Relaxed structures from a DFT study of the step N-Hf(NH2)(NMe2)2* + NH3 → N-Hf(NH2)2(NMe2)* + HNMe2 (earlier: Hf(NMe2)4 binds at N-H and loses NMe2 as HNMe2, then NH3 replaces the grafted group's NMe2 with NH2, releasing HNMe2) on β-Si3N4(0001) with 6.0 NH2 and 6.0 NH per nm²

They can include metastable forms, forms that only their symmetry keeps from distorting, and reference structures, such as a clean host or a free molecule. Many lattices were held, and may come from another functional. Learned potentials proposed many of the starting structures, and made any amorphous part.

A slab (2 C, 54 H, 1 Hf, 72 N and 45 Si atoms), relaxed in PBEsol with the first 60 atoms held:
174
Lattice="13.1581 0 0 -6.5791 11.3953 0 0 0 22" pbc="T T F"
H 10.907 0.976 4.75
H 6.859 1.361 4.75
H 1.971 1.461 4.75
H 4.328 4.775 4.75
H 0.28 5.159 4.75
H 8.55 5.26 4.75
H -2.251 8.573 4.75
H 6.859 8.958 4.75
H 1.971 9.058 4.75
H 4.546 1.866 5.11
H -0.657 2.727 5.11
H 9.269 3.005 5.109
H -2.033 5.664 5.11
H 5.922 6.525 5.11
H 2.689 6.803 5.109
H 4.546 9.463 5.11
H -0.657 10.323 5.11
H -3.89 10.602 5.109
N 8.772 0 5.947
Si 10.487 0.212 5.947
Si 7.731 1.379 5.947
Si 1.52 2.207 5.947
N -0.203 2.392 5.947
N 4.609 2.426 5.947
N 8.752 2.779 5.947
N 2.193 3.798 5.947
Si 3.908 4.011 5.947
Si 1.152 5.177 5.947
Si 8.099 6.006 5.947
N -1.97 6.225 5.947
N 6.376 6.191 5.947
N 2.173 6.577 5.947
N -4.386 7.597 5.947
Si -2.672 7.809 5.947
Si 7.731 8.975 5.947
Si 1.52 9.804 5.947
N -0.203 9.989 5.947
N 4.609 10.023 5.947
N -4.406 10.375 5.947
N 4.386 0 7.399
N 10.985 1.02 7.399
N 1.97 1.372 7.399
N 6.783 1.406 7.399
Si 5.059 1.591 7.399
Si -1.152 2.42 7.399
Si 9.251 3.586 7.399
N -2.193 3.799 7.399
N 4.406 4.818 7.399
N 0.203 5.205 7.399
N 8.549 5.171 7.399
Si -1.52 5.389 7.399
Si 5.427 6.218 7.399
Si 2.672 7.384 7.399
N 4.386 7.597 7.399
N -2.173 8.617 7.399
N 1.97 8.969 7.399
N 6.782 9.003 7.399
Si 5.059 9.188 7.399
Si -1.152 10.017 7.399
Si -3.908 11.183 7.399
N -0.214 2.391 8.845
N 6.363 6.199 8.85
N -0.215 9.991 8.849
Si 10.493 0.203 8.857
Si 7.736 1.385 8.858
Si 1.514 2.208 8.853
N 4.608 2.416 8.852
N 8.759 2.79 8.851
N 2.191 3.801 8.895
Si 3.912 4.012 8.86
Si 1.15 5.19 8.868
Si 8.09 6.006 8.86
N -1.962 6.212 8.855
N 2.181 6.589 8.854
N -4.386 7.6 8.896
Si -2.663 7.802 8.862
Si 7.731 8.987 8.863
Si 1.512 9.797 8.861
N 4.613 10.009 8.851
N -4.395 10.386 8.854
N 2.193 11.392 8.892
N 10.989 1.007 10.313
N 1.964 1.369 10.311
N 6.791 1.413 10.316
Si 5.066 1.587 10.31
Si -1.163 2.415 10.305
Si 9.247 3.598 10.319
N 4.415 4.813 10.312
N 0.216 5.223 10.331
N 8.53 5.173 10.319
Si -1.506 5.398 10.334
Si 5.428 6.22 10.323
Si 2.663 7.383 10.333
N -2.156 8.6 10.322
N 1.942 8.962 10.324
N 6.791 9.038 10.326
Si 5.063 9.194 10.327
Si -1.15 10.008 10.318
Si -3.907 11.182 10.328
N -2.193 3.804 10.412
N 4.383 7.601 10.419
N -2.188 11.39 10.412
Si 1.536 2.227 11.747
N -0.163 2.418 11.693
N 4.571 2.46 11.699
N 8.763 2.73 11.721
N -2.007 6.249 11.739
N 6.431 6.251 11.717
N 2.176 6.521 11.739
N -0.157 10.039 11.723
N 4.545 10.05 11.726
N -4.402 10.351 11.747
Si 10.478 0.245 11.789
Si 7.723 1.369 11.778
Si 3.926 4.049 11.797
Si 1.125 5.16 11.828
Si 8.131 6.019 11.787
Si -2.668 7.834 11.797
Si 7.721 8.975 11.797
Si 1.545 9.803 11.792
N 2.217 3.798 11.949
N 8.766 0.005 11.967
N -4.377 7.615 11.963
H -0.469 3.173 12.336
H 9.577 2.582 12.353
H -2.504 5.619 12.397
H 2.983 6.382 12.382
H 6.135 7.012 12.358
H 4.021 9.417 12.362
H -3.604 10.223 12.397
H -0.501 10.761 12.375
H 4.722 1.907 12.546
N 10.87 1.199 13.174
N 6.712 1.354 13.215
H 8.513 4.164 13.201
N 4.355 4.967 13.179
N 8.738 5.162 13.165
H 5.324 5.291 13.226
H 1.918 7.955 13.225
N -2.236 8.792 13.18
N 6.673 8.87 13.171
N 2.148 8.952 13.17
H 5.921 9.564 13.217
N 0.27 4.921 13.29
H -1.238 9.01 13.25
N 1.782 1.544 13.358
H 11.826 1.509 13.367
H 1.302 0.64 13.459
H 6.374 2.279 13.496
H -0.51 5.556 13.485
H 2.766 1.375 13.59
H 7.214 0.939 14.006
H 10.392 0.917 14.03
H 3.99 4.552 14.061
H 8.609 5.628 14.064
H -2.6 8.42 14.059
H 7.131 8.721 14.07
H 2.078 9.429 14.069
Hf 1.086 3.601 14.733
H 3.717 2.531 15.137
N 3.076 3.304 15.329
N -0.294 2.334 15.571
H -1.777 3.83 15.633
H 12.415 0.256 15.681
H 10.748 2.159 15.723
H 0.994 0.681 15.811
C -1.57 2.823 16.032
C -0.024 1.011 16.079
H 0.968 5.986 16.105
H 3.386 3.763 16.187
N 0.795 4.984 16.205
H -1.608 2.887 17.144
H -0.104 0.973 17.189
H 0.593 4.785 17.187
